First-principles data

r2SCAN run on Si at the (11-22)[1-100] symmetric tilt grain boundary in hcp Ru, substituting on the most compressed Ru site, one solute atom per 0.95 nm² (remark: this method missed its lab check) finished: solute binding energy relative to a substitutional site in bulk Ru, negative if bound = -0.11 eV
HSE06 run on Ni adatom on a freestanding 1T-phase SnS2 monolayer (remark: the defect holds the carrier little better than the perfect sheet does; a charge is only barely stable; such values missed their lab check) finished: (+2/+1) thermodynamic transition level above the valence band edge = 0.20 eV, (+2/+1) thermodynamic transition level below the conduction band edge = 2.33 eV, vacuum-referenced (+2/+1) charge transition level = -7.24 eV
r2SCAN run on amorphous indium gallium zinc oxide with an atomic ratio of In:Ga:Zn = 2:2:1, Ga atom (bonded to 5 O at 1.89 to 2.00 Å), defect-free, melt-quenched sample 2 (remark: such values missed their lab check; a learned potential made the glass) finished: C_Q(⁷¹Ga) = 8.4 MHz, quadrupolar asymmetry = 0.07
r2SCAN with half a core hole run on a-InZnO (In:Zn = 1:3), O atom (neighbours Zn at 1.96 Å (which has 4 O), In at 2.18 Å (6 O), In at 2.26 Å (6 O), In at 2.38 Å (6 O); 3.27 Å from the defect) at an O vacancy (charge 0; the missing O was bonded to 1 In and 3 Zn; nearest metals Zn at 1.8 Å, Zn at 1.8 Å, Zn at 1.8 Å, In at 2.2 Å and Zn at 3.1 Å) (remark: such values missed their lab check; a learned potential made the glass; includes a lasting rearrangement of the glass) finished: defect-induced shift of the same atom's O K-edge onset = -0.59 eV, O K-edge absorption centroid shift relative to the same atom without the defect = 0.05 eV
r2SCAN + transition-state theory with a kT/h prefactor run on vacant O site near the boundary between non-crystalline Al2O3 and non-crystalline InGaZn4O7, 0.7 Å into the amorphous Al2O3 from interface 1, total charge +1, reaction: H in the O vacancy → the vacancy + H on a nearby anion (remark: one path at one site in one model; not checked against measurements) finished: log10 kf (kf in s⁻¹, ZPE-corrected) at 125 °C = -8.4, log10 kf (kf in s⁻¹, ZPE-corrected) at 400 °C = 0.6
r2SCAN+rVV10 run on wurtzite ZnO(0001) film sandwiched between two Au(111) electrodes under short-circuit boundary conditions, single-domain film of 8 cation layers, abrupt interfaces, fcc-Au coherently strained to the film (remark: not checked against measurements) finished: lower principal value of the electrode's lattice-mismatch strain when fitted to the film (positive if stretched) = -3.9 %, first principal strain ε1 of the electrode lattice-matched to the film (tension positive) = -3.9 %
CCSD(T)//ωB97X-D3(BJ) run on reaction AlOF2(g) → AlOF(g) + F(g) (remark: not checked against measurements) finished: BDE at 0 K = 4.94 eV
r2SCAN run on O interstitial in an amorphous Ga-Zn mixed oxide (Ga:Zn = 1:2 by moles of metal), site hosting a peroxide anion at net defect charge 0, cation–O distances 1.90 Å (Ga) and 2.08 Å (Zn) for one atom, 1.92 and 1.98 Å (both Zn) for the other (remark: a learned potential made the glass; not checked against measurements, and a related check on crystals missed; a single hole may be bound too weakly; one site in one model; a lower form of another sort isn't counted) finished: (0/-1) thermodynamic transition level below the conduction band edge = 0.53 eV, (-1/-2) thermodynamic transition level below the conduction band edge = 1.18 eV, acceptor ionization energy (0/-1) = 0.80 eV, (-1/-2) thermodynamic transition level above the valence band edge = 0.16 eV
r2SCAN-D4//ωB97X-D3(BJ) run on process AuCl(NH3)(g) + e⁻ → Au(NH3)(g) + Cl⁺(g) + 2e⁻ (remark: not checked against measurements) finished: thermochemical threshold Eth(0 K) = 17.44 eV
BEEF-vdW + harmonic transition-state theory on rescaled rev-vdW-DF2 geometries and vibrations run on H out-diffusion at the Al(111) surface, initial state: most stable subsurface site down to 2.15 Å, final state: most stable surface site, 2.0 H atoms nm⁻², tunneling excluded finished: log₁₀ rate constant (s⁻¹) at 200 °C = 12.2, log₁₀ rate constant (s⁻¹) at 300 °C = 12.4, log₁₀ rate constant (s⁻¹) at 400 °C = 12.6
r2SCAN run on Cu [Fm-3m, cubic], relaxed [100] tensile loading at a fixed hydrostatic pressure of 8 GPa, with the pressurized crystal as the stress and strain reference finished: lowest normal-mode frequency of a small supercell at tensile strain ε = 7.5% (centre-of-mass translations omitted, negative for an unstable mode) = 2.73 THz
PBE0-D3(BJ) run on gaseous TeMeF finished: dipole moment = 2.60 D, E_HOMO = -6.17 eV, theoretical HOMO–LUMO gap = 4.09 eV, zero-point vibrational energy = 99.9 kJ mol⁻¹, standard molar entropy S°_m(298 K) = 304 J/(mol K), harmonic frequency of the mode with the highest IR intensity = 614 cm-1
rev-vdW-DF2 run on SiBrCl2(ads) on Si-terminated MoSi2(112), tetragonal phase finished: Bader charge on the adsorbate (net) = -0.30 e, work function shift on adsorption at 1 adsorbate per 1.24 nm² = 0.43 eV, highest harmonic vibrational frequency of the adsorbate = 533 cm-1
r2SCAN+rVV10 run on cubic rocksalt (B1) GaN with zinc and silicon substituting 4.17% and 4.17% of the cations, respectively, cell and ions relaxed to zero stress, single Ga44Zn2Si2N48 SQS cell (remark: this method missed its lab check) finished: total energy difference with respect to the wurtzite phase = 881.9 meV per formula unit
transition-state theory on r2SCAN+rVV10 with RPBE's prefactor run on Ru monomer on Co(0001) with a quarter of the first-layer atoms replaced by Zn (remark: not checked against measurements; the added element's arrangement is assumed) finished: hopping rate per path in the easiest direction at 25 °C = 0.014 s⁻¹, hopping rate per path in the easiest direction at 100 °C = 9.7 s⁻¹, hopping rate per path in the easiest direction at 250 °C = 17000 s⁻¹, hopping rate per path in the easiest direction at 400 °C = 1.1e+06 s⁻¹
B2GP-PLYP-D3(BJ)//ωB97X-D3(BJ) run on the gas-phase dissociative ionization e⁻ + Co(allyl)(CO)3 → Co(allyl)(CO)2⁺ + CO + 2 e⁻ (remark: not checked against measurements; the double hybrid and the other functionals disagree; spin-contaminated) finished: thermochemical threshold Eth(0 K) = 9.62 eV
r2SCAN run on zircon-type HfSiO4, Hf vacancy defect (Vac_{Hf}), net charge -2 e (remark: such values missed their lab check) finished: ΔEB(O 1s) w.r.t. perfect bulk (initial-state approx., 1 atom, 1.9 Å from defect center) = 1.56 eV, initial-state O 1s core-level binding energy shift relative to the pristine crystal, averaged over 2 atoms at 2.2 Å from the defect center (lower value of 2 inequivalent site types at that distance) = -2.00 eV, initial-state O 1s core-level shift (CLS, binding-energy scale) from pristine bulk for one atom in the shell 2.2 Å from the defect center, higher in value of the shell's 2 site classes = -1.77 eV, ΔEB(O 1s) w.r.t. perfect bulk (initial-state approx., 1 atom, 2.3 Å from defect center) = 2.05 eV, ΔEB(O 1s) w.r.t. perfect bulk (initial-state approx., 1 atom, 2.4 Å from defect center) = -1.38 eV, ΔEB(O 1s) w.r.t. perfect bulk (initial-state approx., 1 atom, 2.5 Å from defect center) = -1.80 eV
RPBE on r2SCAN geometries run on Nb2N [P-31m], W migration by the vacancy mechanism, on Nb's site, paired with a vacancy of Nb, rich limits set by the pure elements or spontaneous vacancies, ignoring other compounds (remark: the same calculation in r2SCAN missed its lab check; diffusion in real samples may be far faster) finished: Q with thermal equilibrium vacancies (Nb-rich limit) = 5.90 eV, Q with thermal equilibrium vacancies (N-rich limit) = 4.68 eV
PBE0-D3(BJ) run on gas-phase reaction Te(OEt)2 → TeH(OEt) + MeCHO finished: magnitude of the imaginary vibrational frequency at the first-order saddle point = 481 cm-1, C···H separation in the TS structure for the bond undergoing scission = 1.301 Å, Te···O separation in the TS structure for the bond undergoing scission = 2.189 Å, Te-H distance of the forming bond at the TS = 1.883 Å
r2SCAN-D4/SMD//B3LYP-D4 with 12 explicit outer waters run on the aqueous equilibrium [Ru(H2O)6]³⁺ + H2PO4⁻ ⇌ [Ru(H2PO4)(H2O)5]²⁺ + H2O, ligand, in any protonation state: phosphate (remark: the same calculation in ωB97M-V/SMD missed its lab check; the method's mean absolute error on like measurements is 1.9 log units) finished: log10 of the complex formation constant at 25 °C = 2.4
ωB97M-V/SMD//B3LYP-D4 with no outer waters run on aqueous conversion of [TiCl(H2O)5]³⁺ (octahedral, singlet) to [TiCl(H2O)7]³⁺ (square antiprismatic, singlet), liquid water as the balancing species (remark: not checked against measurements) finished: standard Gibbs free energy change at 25 °C = 29.9 kJ mol⁻¹
CCSD(T)//ωB97X-D3(BJ) run on process ScOBr(g) + e⁻ → ScO(g) + Br⁺(g) + 2e⁻ (remark: not checked against measurements; some of this molecule's thresholds have a large triples correction) finished: thermochemical threshold Eth(0 K) = 15.81 eV
HISS run on Si-I, Au-In pair (Au_{Si}–In_{Si}), total spin moment of 1 μB in the -1 charge state and 0 μB in the -2 charge state (remark: such values missed their lab check) finished: vertical optical ionization energy, electron to the conduction band, initial charge state -2 = 0.29 eV, vertical photoluminescence energy for hole capture at charge -2 = 1.13 eV
DD-RSH-CAM run on 4H-SiC, Ge on the C site (Ge_{C}), Wyckoff 2b site, 4-fold coordinated by Si, mean neighbour distance 1.88 Å finished: PL band width W(300 K) for electron capture by the +1 state = 0.43 eV
PBEsol + Boltzmann transport with a constant mean free path run on AuCu3-type YPt3, r²SCAN geometry (remark: the same calculation in r2SCAN missed its lab check) finished: 295 K Hall concentration (unsigned, from the mean Hall coefficient) = 1.93 ×10²² cm⁻³, ratio of Hall mobility to mean free path (in nm) at 295 K = 3.05 cm²/(V s)
PBEsol run on β-Si3N4(0001) surface terminated with 6.0 NH2 and 6.0 NH per nm², band of the antisymmetric Si-N stretch of NH bonded to two Si (one mode per cell) at the reacting site after the step N-H* + SiMe3(NMe2) → N-SiMe2(NMe2)* + CH4, lateral cell size 1.5 nm² (remark: such values missed their lab check in r2SCAN+rVV10; the product may have lower forms) finished: ω_harm = 959 cm-1
ωB97M-V/C-PCM//B3LYP-D4 run on aqueous-phase Si–H hydrolysis of SiH2F-H by H2O, in neat water with 3 additional explicit waters, associative route (remark: this method missed its lab check; no saddle was found, so a constrained structure stands in for it; in ωB97M-V/SMD it lies below a neighboring minimum, so is no barrier from that side) finished: Gibbs free energy of the first transition state (Si-O bond formation) relative to the separated reactants at 25 °C = 20.7 kJ mol⁻¹
r2SCAN+rVV10 run on hydroxylated α-Al2O3(0001) (15.3 bridging OH/nm²), band of the C-H stretch of CH bonded to two C and Hf (the lower in wavenumber of 2 such; one mode per cell) at the reacting site after the step O-H* + Hf(MeCp)2Me(OMe) → O-Hf(MeCp)2(OMe)* + CH4, lateral cell size 1.4 nm² (remark: not checked against measurements; the product may have lower forms) finished: IIR per cell (E ⊥ surface) = 1.3 km/mol
ωB97M-V//ωB97X-D3(BJ) run on gas-phase dissociative ionization e⁻ + Ni(CO)(PMe3) → Ni(PMe3)⁺ + CO + 2 e⁻ (remark: not checked against measurements; far from the other functionals; the double hybrid and the other functionals disagree) finished: thermochemical threshold Eth(0 K) = 7.25 eV
HSE06 run on wurtzite-type AlN with In substituting 16.7% of the cations in c-axis-oriented columns, single-domain configuration, supercell of Al40In8N48, σij = 0 for all components (remark: the same calculation in r2SCAN+rVV10 missed its lab check) finished: piezoelectric charge constant d33 = 5.3 pm/V, piezoelectric charge constant d31 = -2.3 pm/V, piezoelectric charge constant d15 = -3.3 pm/V, effective piezoelectric coefficient d33,f of a clamped film along c = 3.97 pm/V
CCSD(T)//ωB97X-D3(BJ) run on the gas-phase dissociative electron attachment e⁻ + MoBr4 → MoBr3 + Br⁻ (remark: not checked against measurements) finished: thermochemical threshold Eth(0 K) = -0.45 eV
scalar-relativistic r2SCAN run on neutral Cu atom interacting with a neutral Nb atom in vacuum, lowest-energy electronic solution found, interaction potential in units of the bare nucleus–nucleus Coulomb energy (remark: not checked against measurements) finished: V(r)/[Z₁Z₂e²/(4πε₀r)] at a separation of 0.3 Å = 0.135, V(r)/[Z₁Z₂e²/(4πε₀r)] at a separation of 0.35 Å = 0.105, V(r)/[Z₁Z₂e²/(4πε₀r)] at a separation of 0.4 Å = 0.0837, V(r)/[Z₁Z₂e²/(4πε₀r)] at a separation of 0.45 Å = 0.0670, V(r)/[Z₁Z₂e²/(4πε₀r)] at a separation of 0.5 Å = 0.0545, V(r)/[Z₁Z₂e²/(4πε₀r)] at a separation of 0.6 Å = 0.0360